First-principles data

r2SCAN+rVV10 run on Cs₂ZnSnCl₆ in Fm3̄m finished: formation energy per atom = -1.8 eV atom⁻¹
DFT-r2SCAN run on HfPtCu in I4mm finished: volume = 16 Å^3/atom
r2SCAN+U shifted to the HSE06 gap run on CoCrO₄H₂ in P3̄m1 finished: n(0) = 2.10, high-frequency relative permittivity = 4.41, RI at 589 nm = 2.16, double refraction at long wavelengths = 0.034, optical birefringence at 589 nm = 0.038, Abbe value = 24
DFT-r2SCAN run on SrMgAg₄Sn₂ in R3̄m finished: real part of the dielectric function at 633 nm = -1.3, ε2 at 633 nm = 22
r2SCAN+rVV10 run on RhCl4F6 in P21/c finished: mean atoms-in-molecules (AIM) charge on Rh = 2.27 e, mean atoms-in-molecules (AIM) charge on Cl = 0.22 e, mean atoms-in-molecules (AIM) charge on F = -0.53 e
GW (G0W0 from r2SCAN) run on barium tetragermanate (BaGe₄O₉) in P321 finished: calculated lowest direct bandgap = 6.17 eV, quasiparticle weight at the valence band maximum = 0.78, QP renormalization factor Z_CBM = 0.84, calculated electronic band gap Eg with SOC included = 6.16 eV, calculated minimum direct band gap with spin-orbit coupling = 6.17 eV
r2SCAN with spin–orbit coupling run on Pb(PF₆)Br in P1 finished: r2SCAN Eg w/ SOC = 3.11 eV
DFT-r2SCAN run on CuNbS₃ in Pnma finished: energy above the hull (EAH) = 0.0 meV/atom, cohesive energy per atom = 4.73 eV atom⁻¹, calculated density = 4.20 g/cm3
DFT-r2SCAN run on Pd₄Ag₂Au₃ in C2/m finished: C44 = 67.2 GPa, C55 = 58.0 GPa, C66 = 61.8 GPa, C15 = 3.0 GPa, C25 = -2.1 GPa, C35 = 4.3 GPa
DFT-r2SCAN run on Y₃ScAu₂ in Pmc2₁ finished: width of the photon-energy range with hyperbolic dispersion = 0.00 eV, absorptive part ε2 of the interband dielectric function averaged from 800 to 2500 nm = 26
DFT-HSE06 run on Na₃CdIn₃Cl₈ in R3̄m finished: calculated VBM–CBM gap = 3.1 eV
DFT-r2SCAN run on La₂Ni₂Ga₃Sn in Cmmm finished: bulk modulus B = 89 GPa
DFT-r2SCAN run on CsNiNp2S4 in Cmcm finished: occupied Np 5f band centre relative to EF = -0.96 eV, S 3p orbital occupancy per atom = 4.6, occupied S 3p band centre relative to EF = -3.90 eV
r2SCAN+U+rVV10 run on Cs₂CdMnBr₆ in R3̄m finished: shortest Mn–Br bond length = 2.67 angstrom, shortest Cd–Br bond length = 2.74 angstrom, shortest Cs–Br bond length = 3.83 angstrom
DFT-r2SCAN run on Zr₂CoBi in P2₁/m finished: elastic shear modulus = 55.2 GPa, Young's modulus E = 141 GPa, transverse contraction ratio = 0.27, calculated density = 8.92 g/cm3, modulus of hydrostatic compression = 103 GPa, universal anisotropy = 0.53
r2SCAN+U+rVV10 run on FeCl2·2H2O in C2/m finished: CBM effective mass = 16.00 m₀